Computed values

When an N atom (bonded to 1 Si at 1.88 Å and 3 Ga at 1.89 to 1.97 Å; bonded to the added Si; 1.6 Å into the GaN from the interface at the Ga face (0001) of GaN) at a Ga dangling bond (backed by three N) with Si in place of the Ga (charge 0; 0.6 Å into the GaN from the interface at the Ga face (0001) of GaN) in a stack of SiO2 on polar GaN surfaces is calculated with HSE06 (remark: one small model of the interface), the intrinsic-atomic-orbital (IAO) charge of N (ground state) is -0.90 e.

We ran HSE06 on an N atom (bonded to 1 H at 1.03 Å and 3 Si at 1.84 to 1.89 Å; 3.4 Å from the defect's centre; 1.4 Å into the amorphous Si3N4 from the interface) at interstitial H (charge +1; 0.4 Å into the amorphous Si3N4 from the interface) in a stack of (001)Si/Si3N4 structure (remark: one small model of the interface; a bond of the stack has broken) and found that its intrinsic-atomic-orbital (IAO) charge of N (ground state) is -0.93 e.